Computed values

compound	system	method	maximum attractive force on the departing TiCl2 [eV/Å]	TiCl2 rise at max. force [Å]	TiCl2 exit angle relative to the normal as it clears the surface [degrees]	translational kinetic energy of TiCl2 parallel to the surface at the moment of escape [eV]	internal kinetic energy E_kin,int of TiCl2 on clearing the surface [eV]	E_kin of the slab at the instant the ejected TiCl2 clears the surface [eV]
TiN(100) slab, bare before N was replaced by 3 Cl at 2.8 per nm²	recoil ejection of TiCl2 from the surface, outward-normal kick to the whole TiCl2 group incl. shared ligands, 3 Ti-N and 5 Cl-Ti bonds to the surface, Ti 2.69 Å below the highest atom, 0.71 nm² cell, 0 K, one trajectory, 11.29 eV recoil	r2SCAN molecular dynamics	5.12	0.570	62	1.62	1.04	1.15